Task: estimate the r2SCAN meta-GGA result for Ca2RhO4 (Pbam).
Answer: fractional change in magnetic moment per fractional change in volume 0.04 and K 133 GPa

Task: estimate the r2SCAN meta-GGA result for trigonal Zr3Mn8Al (P3m1).
Answer: fractional change in magnetic moment per fractional change in volume 1.39 and K 77.7 GPa

Task: estimate the r2SCAN meta-GGA result for Ni4CuIn (F-43m).
Answer: fractional change in magnetic moment per fractional change in volume 3.03 and K 167 GPa

Q: What does r2SCAN meta-GGA give for orthorhombic LaFeRu (Imma)?
A: The fractional change in magnetic moment per fractional change in volume is 0.72 and the K is 114 GPa.

Q: What does r2SCAN meta-GGA give for Co3InSn2 (P6/mmm)?
A: The fractional change in magnetic moment per fractional change in volume is 2.45 and the K is 109 GPa.

Task: estimate the r2SCAN meta-GGA result for LaFe9Si4 (I4/mcm).
Answer: fractional change in magnetic moment per fractional change in volume 1.13 and K 116 GPa

Q: What does r2SCAN meta-GGA give for NaYbSe2 (R-3m)?
A: The fractional change in magnetic moment per fractional change in volume is -0.06 and the K is 39.4 GPa.

Q: What does r2SCAN meta-GGA give for NiPd6Zn (P4/mmm)?
A: The fractional change in magnetic moment per fractional change in volume is 1.94 and the K is 175 GPa.

Q: What does r2SCAN meta-GGA give for tetragonal ScCo4Ga8 (I4/mmm)?
A: The fractional change in magnetic moment per fractional change in volume is 7.49 and the K is 125 GPa.

Q: What does r2SCAN meta-GGA give for tetragonal Eu2Cu6P5 (I4/mmm)?
A: The fractional change in magnetic moment per fractional change in volume is 0.06 and the K is 105 GPa.

Task: estimate the r2SCAN meta-GGA result for MnCoIr6 (P4/mmm).
Answer: fractional change in magnetic moment per fractional change in volume 1.37 and K 298 GPa

Q: What does r2SCAN meta-GGA give for Gd2Ni12As7 (P-6)?
A: The fractional change in magnetic moment per fractional change in volume is 0.02 and the K is 157 GPa.